Simulation summary

glassy Hf23.9Ta5.8Ge2.6O67.6 by r2SCAN+rVV10 (remark: a learned potential made the glass) -> mass per unit volume 8.669 g/cm^3, E 131.597 GPa, mean cationic coordination number ⟨CN⟩ 6.148, average bond distance 2.066 Å, formation energy relative to the pure elements -3.434 eV atom⁻¹
amorphous Zn46In31Zr23 oxide by r2SCAN+rVV10 (remark: a learned potential made the glass) -> volumetric mass density 6.06 g/cm^3